At the LDA level, Al<sub>4</sub>P<sub>3</sub>As [I-42m] shows an electron effective mass of 0.30 m0.
At the SCAN level, Pb2ZrTiO6 [I4mm] (+2% biaxial strain in the (001) plane, other dimensions held) (remark: doubtful) shows an electron effective mass of 0.98 m0.
According to LDA, MgCdSn<sub>2</sub>O<sub>4</sub> [P4mm] has an electron effective mass of 0.44 m0.
According to PBE, LuSi<sub>2</sub>TaO<sub>8</sub> [I-4] (remark: doubtful: the k-points may have missed a band edge, or a crossing of bands) has an electron effective mass of 4.34 m0.